{"compound": "4H-SiC", "space_group": "P63mc", "system": "Ge on Si's site next to a vacancy of C, 4H polytype, charge +1, spin 1/2, on the hexagonal site of Si and the quasi-cubic site of C, about Cs symmetry, nucleus: C with 4 Si at 1.85 to 1.89 Å, 1.85 Å from the atom with the most spin, mean of 2 alike", "method": "PBEsol on HSE06 geometries", "A_iso(¹³C) [MHz]": 12.5, "dipolar ¹³C hyperfine coupling constant T (A∥ = a_iso + 2T) [MHz]": 2.90, "N↑ − N↓ in the atom's Voronoi cell [electrons]": 0.030}